{"formula": "orthorhombic (Pca2_1) Hf0.5Zr0.5O2(001) ferroelectric capacitor with W(110) electrodes at zero bias", "case": "8 cation planes thick, ordered alloy, bcc W strained to fit the film, abrupt single-domain model, polarization counted from cubic fluorite, polarized from bottom to top, with one added H atom between cation planes 7 and 8 from the bottom, one per 79 Å², neutral cell, planes counted from the interface that the polarization points away from", "xc": "r2SCAN+rVV10", "remark": "not checked against measurements", "layer-averaged cation Bader charge (cation layer 7) [e]": 2.66, "layer-averaged cation Bader charge (cation layer 8) [e]": 2.23}